Simulation summary

splitting of an adsorbed C2H4 molecule into 2 CH2 adspecies on Mo(111) / harmonic transition-state theory on r²SCAN+rVV10//rev-vdW-DF2 (remark: the same calculation in rev-vdW-DF2 missed its lab check on barriers) / decadic logarithm of the forward rate coefficient in s⁻¹ at 200 °C 3.5 / decadic logarithm of the forward rate coefficient in s⁻¹ at 300 °C 5.2 / decadic logarithm of the forward rate coefficient in s⁻¹ at 400 °C 6.4 / log10 of the reverse rate coefficient in s⁻¹ per surface site at 300 °C, for unit coverages of the reacting species 5.3 / log10 γ at 300 °C, γ = reaction probability per gas-surface collision 0.0
Ni(CO)4/purge/SiH4/purge/H2/purge thermal ALD cycle for Ni2Si on δ-Ni2Si(100) (Ni-terminated, axes ordered b < a < c), doses: 10 Pa for 2 s then 100 Pa for 10 s then 100 Pa for 10 s, with 5 s purges / a mean-field microkinetic model on RPBE//rev-vdW-DF2 (worse than guessing on published processes) (remark: this model missed its lab check; growth from the precursor alone may be false; the model has no sink for the precursor's carbon, so any that stays limits growth; saturation is unsure, as dense layers rebuild the surface; unlimited, CVD-like growth from an endless supply of gas, off the film's composition, with solid C favoured; the amount may depend on the film's assumed reach) / net Ni GPC at 100 °C 140 atoms/nm² / net Si GPC at 100 °C 280 atoms/nm²